Calculated properties

Crystal; Case; Functional; Remark; Average effective coordination number of Si; Average nearest-neighbor bond length of Si [Å]; Average atoms-in-molecules (AIM) charge on silicon [e]; Average bond vector change in regions remote from the dopants [Å]
a free-standing (-111) film of 6 cation layers cut from monoclinic (P21/c) ZrO2; 2×1 cell, bare, doped with 1 Si for Zr per 89 Å² cell, dopants in the second cation layer; r²SCAN+rVV10; not checked against measurements; 4.0; 1.658; 3.19; 0.01